DFT results

r2SCAN+rVV10 gives a Zr atom (in C9H17N2Zr; bonded to 2 N and 5 C, and to 2 O of the surface) of the adsorbed product of the step O-H* + ZrCp(NMe2)3 → O-Zr(C5H5)(NMe2)2* + HNMe2 on hydroxylated monoclinic HfO2(-111), with 2.3 terminal OH, 2.3 bridging OH and 2.3 H2O per nm² (coverage 0.76 per nm²) (remark: the product may have lower forms) a vertical distance above the highest heavy atom of the adsorbate-free surface of 1.5 Å.